Calculated properties

Ba3SrMg8 [R3m], Ca_Mg (site 4 of 4), 1 of 32 replaced / r2SCAN+SOC / DOS within ~0.4 eV of EF: 0.839 states/eV per atom
YNbAsO [P4/nmm], Y_Nb⁰, cell size N_atoms = 32 / mTASK / DOS within ~0.4 eV of EF: 0.347 states/eV per atom
TaNbCSe2 [Cm] / r2SCAN-L / DOS within ~0.4 eV of EF: 0.248 states/eV per atom
trigonal BaSi2, Ca_Ba, 11.1% Ca-doped / HSE / DOS within ~0.4 eV of EF: 0.191 states/eV per atom
Mn2CoAl [P4mm], Ni_Co, 1 of 8 replaced / GGA-PBEsol (remark: doubtful) / DOS within ~0.4 eV of EF: 0.617 states/eV per atom / spin polarization around the Fermi energy: 42.78 % / net spin magnetization integrated over the cell: 17.72 Bohr magnetons / largest local spin magnetic moment μ_spin: 2.162 Bohr magnetons
Mo2Ir3Co3 [Amm2] / SOGGA / DOS within ~0.4 eV of EF: 0.829 states/eV per atom / spin polarization around the Fermi energy: 1.49 % / largest local spin magnetic moment μ_spin: 0.766 Bohr magnetons
Ti2Pt2Pd [P4/mbm], V_Ti⁰, cell size N_atoms = 30 / HSE / DOS within ~0.4 eV of EF: 0.447 states/eV per atom
Pd2Te3 [R-3m], Pd_i⁰, cell size N_atoms = 35 / r2SCAN+D3(BJ) / DOS within ~0.4 eV of EF: 0.502 states/eV per atom
AgRhF5 [C2/c], V_F⁰ (site 1 of 3), cell size N_atoms = 28 / r2SCAN+rVV10 / DOS within ~0.4 eV of EF: 0.442 states/eV per atom / spin polarization around the Fermi energy: -64.03 % / net spin magnetization integrated over the cell: 4.997 Bohr magnetons / largest local spin magnetic moment μ_spin: 0.764 Bohr magnetons
Ni3Sn7 [Im-3m], Sn_Ni⁰, cell size N_atoms = 40 / optPBE-vdW (remark: doubtful) / DOS within ~0.4 eV of EF: 0.471 states/eV per atom
MgScAu4Al2 [R-3m], V_Mg⁰, cell size N_atoms = 32 / GGA-PBEsol / DOS within ~0.4 eV of EF: 0.388 states/eV per atom
Mg5Sc3 [Cmmm], Zr_Sc (14-fold site), 1 of 12 replaced / HSE / DOS within ~0.4 eV of EF: 0.611 states/eV per atom
Zr5BN4 [I4/m] / OFR2 / DOS within ~0.4 eV of EF: 0.283 states/eV per atom
ZrMnFeP2 [I-4m2], neutral Mn vacancy, 25-atom cell / GGA-PBEsol / DOS within ~0.4 eV of EF: 0.683 states/eV per atom
Sc2Pt4AlSi3 [P-4m2], Ge_Si (8-fold site), 1 of 12 replaced / r²SCAN / DOS within ~0.4 eV of EF: 0.491 states/eV per atom
Sc4InS2 [Cmcm], V_In⁰, cell size N_atoms = 28 / GGA-PBEsol (remark: doubtful: it relaxed to a cell whose proportions differ from the given one's by over 8%) / DOS within ~0.4 eV of EF: 0.700 states/eV per atom
Hf6PdAs2 [P31m] / rev-vdW-DF2 / DOS within ~0.4 eV of EF: 0.620 states/eV per atom
Pt2Ge [P31m], Pb_Pt (11-fold site), 1 of 18 replaced / HSE / DOS within ~0.4 eV of EF: 0.166 states/eV per atom
khatyrkite (Al2Cu), Ta_Cu, 6.25% Ta-doped / r²SCAN / DOS within ~0.4 eV of EF: 0.339 states/eV per atom
InCu2Ga [P4/mmm] / HSE / DOS within ~0.4 eV of EF: 0.268 states/eV per atom
Ti2W5C3N4 [P3m1], P substituting for N (site 2 of 4), 8.33% P / r2SCAN+SOC / DOS within ~0.4 eV of EF: 0.354 states/eV per atom
AuAg14Bi [Amm2], V_Ag⁰ (site 3 of 7), cell size N_atoms = 32 / DFT-LDA / DOS within ~0.4 eV of EF: 0.297 states/eV per atom
Hf7TiZn2Ge2C4 [Aem2], long dopant–dopant distance / r2SCAN+SOC / DOS within ~0.4 eV of EF: 0.405 states/eV per atom
Ag4Ga3 [Fmm2] / N12 / DOS within ~0.4 eV of EF: 0.338 states/eV per atom